DFT results

At the Boltzmann equation in r²SCAN+U, with Zr's mass set to 31 level, monoclinic VZrO4 (P2/c) (temperature: 600, mass of: Zr, mass: 31.0) (remark: without scattering by spins) shows a lattice thermal conductivity along b at 600 K by the Boltzmann equation in r2SCAN+U, with one element's mass changed of 4.08 W/(m K) and a lattice thermal conductivity along c at 600 K by the Boltzmann equation in r2SCAN+U, with one element's mass changed of 6.21 W/(m K).